DFT results

With HSE06, we obtain for scandium at the aluminum position complexed with lithium at the aluminum position (Sc_{Al}–Li_{Al}) in 2H-aluminum nitride (charge +1, spin 3/2, about Cs symmetry, nucleus: Al with 4 N at 1.87 to 1.89 Å, 3.81 Å from the atom with the most spin, mean of 2 alike) (remark: the isotropic part lacks core polarization) a smallest-magnitude principal value of the ²⁷Al hyperfine tensor of -7.92 MHz, an intermediate-magnitude principal component of A(²⁷Al) of -8.95 MHz and a ²⁷Al principal hyperfine constant Aii (largest in magnitude) of -9.11 MHz.
Calculations on yttrium at the aluminum position complexed with calcium at the aluminum position (Y_{Al}–Ca_{Al}) in sapphire (alumina) (charge 0, spin 1/2, about C1 symmetry, nucleus: Al with 6 O at 1.84 to 1.98 Å, 1.98 Å from the atom with the most spin) with HSE06 (remark: the isotropic part lacks core polarization) yield a smallest-magnitude principal value of the ²⁷Al hyperfine tensor of -9.35 MHz, an intermediate-magnitude principal component of A(²⁷Al) of -14.5 MHz and a ²⁷Al principal hyperfine constant Aii (largest in magnitude) of -14.7 MHz.